aqueous conversion of [Hf(C2H5NO2)(OH)2(H2O)3]²⁺ (distorted pentagonal bipyramidal, singlet, ligand bound by 2 carboxyl O, protonated at amine N) to [Hf(C2H5NO2)(OH)2(H2O)3]²⁺ (octahedral, singlet, ligand bound by 1 carboxyl O, protonated at amine N), ligand, in any protonation state: glycinate by r2SCAN-D4/SMD//B3LYP-D4 with no outer waters (remark: not checked against measurements) -> ΔG° at 25 °C -5.8 kJ mol⁻¹
aqueous conversion of [Si(C3H2O4)2(OH)(H2O)]⁻ (octahedral, singlet, ligand bound by 4 carboxyl O) to [Si(C3H2O4)(C3H3O4)(OH)2]⁻ (trigonal bipyramidal, singlet, ligand bound by 3 carboxyl O, protonated at carboxyl O), balanced by liquid water; ligand, in any protonation state: malonate by ωB97M-V/SMD//B3LYP-D4 with 12 explicit outer waters and a learned potential's vibrations (remark: not checked against measurements; unsure by about 10 kJ/mol) -> ΔG° at 25 °C 32.0 kJ mol⁻¹
aqueous conversion of [Y(SO4)(H2O)7]⁺ (square antiprismatic, singlet, ligand bound by 1 sulfuryl O) to [Y(SO4)(H2O)8]⁺ (tricapped trigonal prismatic, singlet, ligand bound by 1 sulfuryl O), balanced by liquid water; ligand, in any protonation state: sulfate by r2SCAN-D4/SMD//B3LYP-D4 with no outer waters (remark: not checked against measurements) -> ΔG° at 25 °C 10.4 kJ mol⁻¹
aqueous conversion of [Zn(C2H3O2)2(H2O)4] (octahedral, singlet, ligand bound by 2 carboxyl O) to [Zn(C2H3O2)2(H2O)2] (octahedral, singlet, ligand bound by 4 carboxyl O), balanced by liquid water; ligand, in any protonation state: acetate by LC-ωPBE-D3(BJ)/SMD//B3LYP-D4 with no outer waters (remark: not checked against measurements) -> ΔG° at 25 °C -15.5 kJ mol⁻¹
aqueous conversion of [In(C3H5NO2S)(H2O)4]⁺ (octahedral, singlet, ligand bound by 1 amine N and 1 thiol S) to [In(C3H5NO2S)(H2O)5]⁺ (capped trigonal prismatic, singlet, ligand bound by 1 amine N and 1 thiol S), balanced by liquid water; ligand, in any protonation state: L-cysteinate by ωB97M-V/SMD//B3LYP-D4 with 12 explicit outer waters and a learned potential's vibrations (remark: not checked against measurements; unsure by about 10 kJ/mol) -> ΔG° at 25 °C 19.0 kJ mol⁻¹
the aqueous conversion of [Cu(C2H2N3)(H2O)4]⁺ (square pyramidal, doublet, ligand bound by 1 ring N) to [Cu(C2H2N3)(H2O)3]⁺ (square planar, doublet, ligand bound by 1 ring N), balanced by liquid water; ligand, in any protonation state: 1,2,3-triazole by ωB97M-V/SMD//B3LYP-D4 with no outer waters (remark: not checked against measurements) -> ΔG° at 25 °C 10.6 kJ mol⁻¹
aqueous conversion of [Cr(OH)4(H2O)2]⁻ (octahedral, quartet) to [Cr(OH)4(H2O)]⁻ (square pyramidal, quartet), balanced with H2O(l) by LC-ωPBE-D3(BJ)/SMD//B3LYP-D4 with no outer waters (remark: not checked against measurements) -> ΔG° at 25 °C 16.3 kJ mol⁻¹
aqueous conversion of [In(C4H4O5)(H2O)3]⁺ (octahedral, singlet, ligand bound by 1 alcohol OH and 2 carboxyl O, protonated at coordinated alcohol O) to [In(C4H4O5)(H2O)4]⁺ (pentagonal bipyramidal, singlet, ligand bound by 1 alcohol OH and 2 carboxyl O, protonated at coordinated alcohol O), balanced by liquid water; ligand, in any protonation state: L-malate by PBE0-D3(BJ)/SMD//B3LYP-D4 with no outer waters (remark: not checked against measurements) -> ΔG° at 25 °C 15.9 kJ mol⁻¹
aqueous conversion of [Sb(H2SiO4)(OH)2(H2O)]⁻ (seesaw, singlet, ligand bound by 1 O, protonated at O ×2) to [Sb(H2SiO4)(OH)2]⁻ (trigonal pyramidal, singlet, ligand bound by 1 O, protonated at O ×2), balanced by liquid water; ligand, in any protonation state: silicate by r2SCAN-D4/SMD//B3LYP-D4 with no outer waters (remark: not checked against measurements) -> ΔG° at 25 °C 4.5 kJ mol⁻¹
the aqueous conversion of [TaO(C2H4NO2)(OH)3]⁻ (distorted octahedral, singlet, ligand bound by 1 amine N and 1 carboxyl O) to [Ta(C2H4NO2)(OH)5]⁻ (pentagonal bipyramidal, singlet, ligand bound by 1 amine N and 1 carboxyl O), balanced by liquid water; ligand, in any protonation state: glycinate by r2SCAN-D4/SMD//B3LYP-D4 with no outer waters (remark: not checked against measurements) -> ΔG° at 25 °C 14.8 kJ mol⁻¹
aqueous conversion of [VCl(OH)2(H2O)3] (octahedral, triplet) to [VCl(OH)2(H2O)2] (trigonal bipyramidal, triplet), balanced with H2O(l) by r2SCAN-D4/SMD//B3LYP-D4 with no outer waters (remark: not checked against measurements) -> ΔG° at 25 °C 3.8 kJ mol⁻¹
the aqueous conversion of [Ca(NH2OH)(H2O)7]²⁺ (square antiprismatic, singlet, ligand bound by 1 O on N, protonated at amine N) to [Ca(NH2OH)(H2O)8]²⁺ (tricapped trigonal prismatic, singlet, ligand bound by 1 amine N, protonated at O on N), balanced by liquid water; ligand, in any protonation state: hydroxylamine by PBE0-D3(BJ)/SMD//B3LYP-D4 with no outer waters (remark: not checked against measurements) -> ΔG° at 25 °C 18.7 kJ mol⁻¹
aqueous conversion of [NiF2(H2O)4]⁺ (octahedral, doublet) to [NiF2(H2O)4]⁺ (octahedral, quartet) by PBE0-D3(BJ)/SMD//B3LYP-D4 with no outer waters (remark: not checked against measurements) -> ΔG° at 25 °C 25.9 kJ mol⁻¹
the aqueous conversion of [ScCl(H2O)7]²⁺ (square antiprismatic, singlet) to [ScCl(H2O)6]²⁺ (pentagonal bipyramidal, singlet), balanced by liquid water by ωB97M-V/SMD//B3LYP-D4 with no outer waters (remark: not checked against measurements) -> ΔG° at 25 °C -8.2 kJ mol⁻¹
aqueous conversion of [Si(C2O4)2(H2O)2] (octahedral, singlet, ligand bound by 4 carboxyl O) to [Si(C2HO4)(C2O4)(OH)(H2O)2] (octahedral, singlet, ligand bound by 3 carboxyl O, protonated at carboxyl O), balanced by liquid water; ligand, in any protonation state: oxalate by r2SCAN-D4/SMD//B3LYP-D4 with no outer waters (remark: not checked against measurements) -> ΔG° at 25 °C 17.9 kJ mol⁻¹
aqueous conversion of [La(C6H5O7)(H2O)6] (tricapped trigonal prismatic, singlet, ligand bound by 3 carboxyl O, protonated at alcohol O) to [La(C6H5O7)(H2O)6] (tricapped trigonal prismatic, singlet, ligand bound by 1 alcohol OH and 2 carboxyl O, protonated at coordinated alcohol O), ligand, in any protonation state: citrate by LC-ωPBE-D3(BJ)/SMD//B3LYP-D4 with no outer waters (remark: not checked against measurements) -> ΔG° at 25 °C -17.9 kJ mol⁻¹
aqueous conversion of [Cu(C2F3O2)(H2O)3] (distorted tetrahedral, singlet, ligand bound by 1 carboxyl O) to [Cu(C2F3O2)(H2O)2] (T-shaped, singlet, ligand bound by 1 carboxyl O), balanced by liquid water; ligand, in any protonation state: trifluoroacetate by LC-ωPBE-D3(BJ)/SMD//B3LYP-D4 with no outer waters (remark: not checked against measurements) -> ΔG° at 25 °C -11.2 kJ mol⁻¹
the aqueous conversion of [As(C6H4O2)(OH)4]⁻ (octahedral, singlet, ligand bound by 2 phenolic O) to [AsO2(C6H5O2)(OH)]⁻ (tetrahedral, singlet, ligand bound by 1 phenolic O, protonated at phenolic O), balanced by liquid water; ligand, in any protonation state: catecholate by r2SCAN-D4/SMD//B3LYP-D4 with no outer waters (remark: not checked against measurements) -> ΔG° at 25 °C 22.5 kJ mol⁻¹
aqueous conversion of [Si(C9H6NO)(OH)3] (trigonal bipyramidal, singlet, ligand bound by 1 phenolic O and 1 ring N) to [Si(C9H6NO)(OH)3] (tetrahedral, singlet, ligand bound by 1 phenolic O), ligand, in any protonation state: 8-hydroxyquinolinate by ωB97M-V/SMD//B3LYP-D4 with no outer waters (remark: not checked against measurements) -> ΔG° at 25 °C -0.8 kJ mol⁻¹
aqueous conversion of [Cu(C3H2O4)(OH)(H2O)2]⁻ (square pyramidal, doublet, ligand bound by 2 carboxyl O) to [Cu(C3H2O4)(OH)(H2O)3]⁻ (square pyramidal, doublet, ligand bound by 1 carboxyl O), balanced by liquid water; ligand, in any protonation state: malonate by ωB97M-V/SMD//B3LYP-D4 with no outer waters (remark: not checked against measurements) -> ΔG° at 25 °C 29.4 kJ mol⁻¹
aqueous conversion of [Co(H2PO2)(H2O)5]⁺ (octahedral, quartet, ligand bound by 1 O) to [Co(H2PO2)(H2O)4]⁺ (trigonal bipyramidal, quartet, ligand bound by 1 O), balanced by liquid water; ligand, in any protonation state: hypophosphite by LC-ωPBE-D3(BJ)/SMD//B3LYP-D4 with no outer waters (remark: not checked against measurements) -> ΔG° at 25 °C 16.3 kJ mol⁻¹
the aqueous conversion of [Mg(H2O)6]²⁺ (octahedral, singlet) to [Mg(H2O)5]²⁺ (trigonal bipyramidal, singlet), balanced by liquid water by ωB97M-V/SMD//B3LYP-D4 with no outer waters (remark: not checked against measurements) -> ΔG° at 25 °C 18.7 kJ mol⁻¹
aqueous conversion of [MoO(O2)2(H2O)2] (distorted pentagonal bipyramidal, singlet, ligand bound by 4 O) to [MoO(O2)2(H2O)] (pentagonal pyramidal, singlet, ligand bound by 4 O), balanced by liquid water; ligand, in any protonation state: peroxide by ωB97M-V/SMD//B3LYP-D4 with no outer waters (remark: not checked against measurements) -> ΔG° at 25 °C 4.9 kJ mol⁻¹
aqueous conversion of [Zn(C3H2O4)2(H2O)]²⁻ (trigonal bipyramidal, singlet, ligand bound by 4 carboxyl O) to [Zn(C3H2O4)2(H2O)2]²⁻ (trigonal bipyramidal, singlet, ligand bound by 3 carboxyl O), balanced by liquid water; ligand, in any protonation state: malonate by LC-ωPBE-D3(BJ)/SMD//B3LYP-D4 with no outer waters (remark: not checked against measurements) -> ΔG° at 25 °C 22.4 kJ mol⁻¹